Ag<sub>5</sub>Au<sub>4</sub>Ge [P4/mmm] / r2SCAN / bulk modulus K 116 GPa
Al<sub>3</sub>C<sub>3</sub>Gd [P6<sub>3</sub>/mmc] / r2SCAN / bulk modulus K 164 GPa
RhScY<sub>2</sub> [Imm2] / r2SCAN / bulk modulus K 62 GPa
Au<sub>4</sub>In<sub>3</sub>La [R-3m] / r2SCAN / bulk modulus K 75 GPa
Pd<sub>3</sub>Te<sub>4</sub> [Fd-3m] / r2SCAN+rVV10 / bulk modulus K 86 GPa
SrSn5 [Immm] / r2SCAN / bulk modulus K 43 GPa
ScPd6Al [P4/mmm] / r2SCAN / bulk modulus K 170 GPa
Fe<sub>8</sub>Hf<sub>3</sub>Sn [R3m] / r2SCAN / bulk modulus K 157 GPa
MgRuSn<sub>4</sub> [I4/mcm] / r2SCAN / bulk modulus K 85 GPa
PSc<sub>3</sub> [Pnma] / r2SCAN / bulk modulus K 78 GPa
AlNi<sub>5</sub> [C2/m] / r2SCAN / bulk modulus K 204 GPa
Ca<sub>2</sub>Ni<sub>6</sub>P<sub>5</sub> [I4/mmm] / r2SCAN / bulk modulus K 138 GPa